[r²SCAN+rVV10] C15H12N2O3 (space group P21): average Bader charge of C = 0.33 e, average Bader charge of H = 0.07 e, average Bader charge of O = -1.13 e, average Bader charge of N = -1.21 e
[r²SCAN+rVV10] Cs2K3NaI6 (space group C2/m): average Bader charge of Cs = 0.80 e, average Bader charge of K = 0.83 e, average Bader charge of Na = 0.89 e, average Bader charge of I = -0.83 e
[r2SCAN] La2YCu2Al7 (space group R-3m): average Bader charge of La = 1.06 e, average Bader charge of Y = 1.63 e, average Bader charge of Cu = -1.94 e, average Bader charge of Al = 0.02 e
[r2SCAN] Rb2CuCl2F4 (space group I4/mmm): average Bader charge of Rb = 0.91 e, average Bader charge of Cu = 1.37 e, average Bader charge of Cl = -0.10 e, average Bader charge of F = -0.75 e
[r2SCAN] Ti2InS (space group R3m): average Bader charge of Ti = 1.24 e, average Bader charge of In = -0.77 e, average Bader charge of S = -1.70 e
[r2SCAN] V2Pt9Ag (space group P4/mmm): average Bader charge of V = 1.44 e, average Bader charge of Pt = -0.35 e, average Bader charge of Ag = 0.28 e
[r2SCAN] La5RhAu2N (space group Cmc21): average Bader charge of La = 1.41 e, average Bader charge of Rh = -1.71 e, average Bader charge of Au = -1.80 e, average Bader charge of N = -1.73 e
[r2SCAN] TiTcRhSn (space group F-43m): average Bader charge of Ti = 1.44 e, average Bader charge of Tc = -0.72 e, average Bader charge of Rh = -1.08 e, average Bader charge of Sn = 0.37 e
[r2SCAN] Y2CrB6 (space group Pbam): average Bader charge of Y = 1.70 e, average Bader charge of Cr = 0.86 e, average Bader charge of B = -0.71 e
[r2SCAN] Ba3Pd2Zn4 (space group C2/m): average Bader charge of Ba = 1.20 e, average Bader charge of Pd = -1.09 e, average Bader charge of Zn = -0.35 e
[r²SCAN+rVV10] La8GaBi5 (space group I-4): average Bader charge of La = 1.28 e, average Bader charge of Ga = -1.91 e, average Bader charge of Bi = -1.66 e
[r2SCAN] Zr2Al3C4 (space group P63/mmc): average Bader charge of Zr = 1.95 e, average Bader charge of Al = 2.37 e, average Bader charge of C = -2.75 e
[r2SCAN] Mg4VPt5 (space group P4/mmm): average Bader charge of Mg = 1.62 e, average Bader charge of V = 1.25 e, average Bader charge of Pt = -1.54 e
[r2SCAN] Dy4PdGa12 (space group Im-3m): average Bader charge of Dy = 1.43 e, average Bader charge of Pd = -0.85 e, average Bader charge of Ga = -0.41 e
[r²SCAN+rVV10] PaHTe2 (space group R3m): average Bader charge of Pa = 1.89 e, average Bader charge of H = -0.54 e, average Bader charge of Te = -0.68 e
[r2SCAN] SrNi2Al9 (space group P6/mmm): average Bader charge of Sr = 1.33 e, average Bader charge of Ni = -4.67 e, average Bader charge of Al = 0.89 e